1. (0001) Y4Si9 surface (P-6): r²SCAN+rVV10 surface energy 0.79 J/m²
2. ZrW2 (Fd-3m), (211) surface: r2SCAN meta-GGA surface energy 3.26 J/m²
3. Ta2MnCo3 (R-3m), (12-32) surface: r2SCAN meta-GGA surface energy 2.84 J/m²
4. Ti3Ta5Ir8Cu3Si8 (Amm2), (010) surface: r2SCAN meta-GGA surface energy 2.36 J/m²